Calculated properties

Formula  Space group  System  experiment  Method  Remark  Result
Co₅GaC₂  Immm  (001)-plane biaxial strain: +1%  -  r2SCAN  doubtful: it relaxed to a cell whose proportions differ from the given one's by over 8%  net magnetization 0.00 Bohr magnetons per atom
Mn₃Ga  Pm3̄m  -  Mn3Ga (D022, I4/mmm): saturation moment per atom = 0.26 μB  MVS  -  net magnetization 2.58 Bohr magnetons per atom
MgGa₂GeN₄  Pmm2  same cell size and shape as MgGa₂SnN₄  -  PBEsol  -  arithmetic mean of the Voigt and Reuss shear moduli 83.52 GPa; Hill-averaged Young's modulus 200.4 GPa; Voigt-Reuss-Hill Poisson ratio ν_VRH 0.200; isotropic aggregate V_P 6.810 km/s; polycrystalline transverse sound velocity 4.172 km/s
IrAuS₄  P2/m  (001)-plane biaxial strain: +2.25%, cell clamped out of plane  -  TASK  doubtful  direction-averaged hole mass m_h (harmonic mean) 0.814 m0
cubic PbVO₃  Pm3̄m  same cell size and shape as BaVO₃  -  PBEsol  -  net magnetization 0.08 Bohr magnetons per atom
A15 Cr3Rh  Pm-3n  +3% shear strain between [110] and [001]  unstrained Cr3Rh (A15, Pm-3n): band gap = 0 eV (a metal, no gap)  HSE06  -  theoretical E_g 0.00 eV
Nb3CrC2N2  P3m1  spins alternating (10-10) planes  -  HSE06  -  net magnetization 0.00 Bohr magnetons per atom
CoAu₃C₆N₆  P3̄1m  -  -  PBEsol  doubtful: two programs disagree under PBEsol  ΔE_f 0.46 eV per atom
Cd₃Hg₂Zn₃S₈  P3m1  -  -  PET-MAD-S 1.6+D3(BJ) (machine-learned potential)  -  min. optical phonon freq. at Γ (imag. as negative) 15.76 cm^-1
PbTaNO₂  P4/mmm  -  -  r2SCAN  doubtful  CBM effective mass 0.48 m0
Sc₃Ag₃VS₈  R3̄m  same cell size and shape as Sc₃Ag₃VSe₈  -  r2SCAN  -  net magnetization 0.07 Bohr magnetons per atom
MgVF₅  C2/c  same cell size and shape as MgInF₅  -  PBEsol  -  net magnetization 0.29 Bohr magnetons per atom
B₇N₄P₃  I4̄m2  under uniaxial strain of +3% in the [100] direction, other dimensions fixed  -  TASK  -  theoretical E_g 0.97 eV
HfMo3Ti2N6  P3m1  -  -  SG4  -  theoretical E_g 0.00 eV
HfTiSi  P4/nmm  -  -  HSE06  -  volume 17.7 Å3/atom
BeMg3S4  I-42m  on the lattice of BeCd3S4  -  PET-OMAD-S (machine-learned potential)  -  arithmetic mean of the Voigt and Reuss shear moduli 24.44 GPa; Hill-averaged Young's modulus 62.88 GPa; elastic constant C11 71.21 GPa; elastic constant C12 37.86 GPa; elastic constant C13 38.51 GPa; elastic constant C33 69.55 GPa
Sn₂O₃H₂  R3̄  -  -  rev-vdW-DF2  -  CBM effective mass 0.31 m0
ordered GaTe₀.₅S₀.₅  R3m  -1% axial strain in the [11̄00] direction  -  r²SCAN+D3(BJ)  -  theoretical E_g^dir 1.014 eV
La2YO2  I4/mmm  -  -  PBEsol  -  ΔE_f -2.09 eV per atom
GaAl2N3  Imm2  -  -  MS2  -  median photon energy of the optical transitions 8.547 eV
GaAl₅B₂N₈  P3m1  -  -  r2SCAN  -  ΔE_f -1.23 eV per atom
KAlSe₂  I4/mcm  -  -  PBEsol  -  ρ 3.660 g/cc; average nearest-neighbour interatomic distance 2.619 Å; a-axis lattice constant 7.966 Å; c-axis length 6.406 Å; mean distance d_avg of the 10 nearest atoms from the K site 3.353 Å
potassium germanium fluoride (K₂GeF₆)  P3̄m1  (0001)-plane biaxial strain: +2.4%, cell clamped out of plane  -  PBEsol  -  static dielectric constant ε_0 9.8
ScHfNO₂  I2₁2₁2₁  -  -  r2SCAN  -  CBM effective mass 0.66 m0
Cr₄Al₃  I4/mmm  (001)-plane biaxial strain: +1.6%  -  MACE-MPA-0 (machine-learned potential)  -  volume 13.2 Å3/atom
CaPtAl₄Ge₂  R3̄m  -  -  PET-OMat-S (machine-learned potential)  -  B_0 67 GPa
SnPSe  Pnna  (001)-plane biaxial strain: -1%  -  r²SCAN+rVV10  -  a-axis lattice constant 5.258 Å; unit-cell edge length b 10.50 Å; c-axis length 11.95 Å; ρ 4.606 g/cc; average nearest-neighbour interatomic distance 2.420 Å; shortest Sn nearest-neighbour distance 2.529 Å
TaW₃Mo₄Ru₄Pt₄  Immm  (001)-plane biaxial strain: -1.5%  -  PBEsol  -  N(E) within ~0.4 eV of E_F 0.649 states/eV per atom; average in-plane normal stress (+ tensile, − compressive) -8.073 GPa
ordered Cs₀.₇₅Na₀.₂₅O₂  C2/m  -  -  PBEsol  -  mean distance d_avg of the 10 nearest atoms from the Na site 2.746 Å
indium pyrosilicate (In₂Si₂O₇)  Fd3̄m  -  -  LDA  -  theoretical E_g 1.92 eV
NaBaCoH₆  F4̄3m  -  -  MACE-MPA-0 (machine-learned potential)  -  ΔE_f -0.43 eV per atom
MgBe₂Zn₂S₅  R3m  (101̄0)-plane biaxial strain: -2%  -  r2SCAN  -  volume 17.6 Å3/atom